DFT results

formula, space group, method, remark, result
Y4Ni11In20, No. 12, r²SCAN, -, PDOS(EF) of yttrium 4d orbitals per eV per atom of Y 0.51; PDOS(EF) of nickel 3d orbitals per eV per atom of Ni 0.49; PDOS(EF) of indium 5s orbitals per eV per atom of In 0.037; PDOS(EF) of indium 5p orbitals per eV per atom of In 0.22
Ca3Ag3Au2, No. 189, r²SCAN, -, average net Bader charge per Ca atom 1.41 e; average net Bader charge per Ag atom -0.56 e; average net Bader charge per Au atom -1.28 e
BaYCu2O5, No. 123, r²SCAN, -, Curie–Weiss temperature -184 K
Zr2CoAl3, No. 166, r²SCAN, -, Co quadrupolar coupling constant CQ (absolute value) 23.5 MHz; highest Co NQR frequency 5.01 MHz; zz component of the Al electric-field-gradient tensor in its principal axis system -1.47 ×10²¹ V/m²; Al-site field-gradient asymmetry parameter 0.60; Al quadrupolar coupling constant CQ (absolute value) 5.20 MHz; highest Al NQR frequency 1.47 MHz
Ca2IrPtGe4, Amm2, r²SCAN, -, average net Bader charge per Ca atom 1.39 e; average net Bader charge per Ir atom -1.29 e; average net Bader charge per Pt atom -1.29 e; average net Bader charge per Ge atom -0.05 e
RbAgMgSe2, No. 67, r²SCAN+rVV10 shifted to the HSE06 gap, -, "refractive index n along [100] at λ = 589 nm 2.31; refractive index nb at 589 nm 2.30; n (E ∥ c, λ = 589 nm) 2.33"
Nb3Fe8Ir, No. 156, r²SCAN, -, μ_0M_s 1.33 T; spin polarization ratio at the Fermi level 7 %
triple perovskite Ba3CoTa2O9, -, r²SCAN+U shifted to the HSE06 gap, -, long-wavelength limit of the optical refractive index n∞ 2.10; electronic part of the relative permittivity (εel) 4.40; optical constant n at 589 nm 2.15; birefringence Δn at long wavelengths 0.015; birefringence Δn at 589 nm 0.016; Abbe coefficient 31
Cu5Al2Si, No. 55, r²SCAN, -, interband ε2 at 0.5 eV 58; interband ε2 at 0.75 eV 58; interband ε2 at 1 eV 45; interband ε2 at 1.25 eV 39; interband ε2 at 1.5 eV 30; interband ε2 at 2 eV 21
Tl2MnCl3F, No. 71, HSE06, -, largest magnitude of the magnetisation integrated over one Mn-centred atomic sphere 4.13 μB
Ti4Ni15Ga, No. 123, r²SCAN, -, PDOS(EF) of titanium 3d orbitals per eV per atom of Ti 0.092; PDOS(EF) of nickel 3d orbitals per eV per atom of Ni 0.30; PDOS(EF) of gallium 4s orbitals per eV per atom of Ga 0.015; PDOS(EF) of gallium 4p orbitals per eV per atom of Ga 0.078
MgTe2F10, Ibam, r²SCAN+rVV10, -, electron effective mass me* along the a direction 1.3 m_0; effective mass of electrons along the crystallographic c axis 1.5 m_0; electron effective mass along b 2.1 m_0
CsNiPdF6, No. 5, r²SCAN+U, -, fully spin-polarised energy range at the top of the valence band 0.83 eV; opposite-spin CBM relative to the overall CBM 0.50 eV
VAlGe, No. 153, r²SCAN, -, N(EF) 0.41 per eV per atom
La2Cu2O5, No. 46, HSE06, -, theoretical band-gap energy 1.73 eV
Y3Pd2Al9, Immm, r²SCAN, -, average interband contribution to Im(ε) in the 800–2500 nm range 36
Ba3Au4Sb2, C2/m, r²SCAN+rVV10, -, lightness in the CIE L*a*b* color space 75; CIELAB a* -6; b* 6; chroma C* 9
Rb2MnSc2Se6, No. 12, HSE06, -, theoretical band-gap energy 0.56 eV
CuIn2, No. 225, r²SCAN, -, interband ε2 at 0.5 eV 36; interband ε2 at 0.75 eV 37; interband ε2 at 1 eV 16; interband ε2 at 1.25 eV 12; interband ε2 at 1.5 eV 12; interband ε2 at 2 eV 45
Ba8Mn8O23, No. 38, r²SCAN+U, -, volume per atom 13.7 Å3/atom
C6H2Br2N2O, No. 19, r²SCAN+rVV10, -, average net Bader charge per C atom 0.19 e; average net Bader charge per H atom 0.11 e; average net Bader charge per O atom -0.35 e; average net Bader charge per N atom -0.51 e; average net Bader charge per Br atom 0.02 e
SrCuAl, No. 12, r²SCAN, "metallic, and in good metals electrons carry most of the heat", B/G ratio 1.60; longitudinal wave velocity 4.04 km s⁻¹; S-wave velocity VS 2.36 km s⁻¹; Debye velocity 2.62 km s⁻¹; Debye characteristic temperature 269 K; minimum phonon thermal conductivity 0.58 W/m-K
Pt4Au5, No. 139, r²SCAN, -, N(EF) 0.65 per eV per atom
CdHfSiO5, No. 15, r²SCAN, -, splitting of the top two valence bands 0.00 eV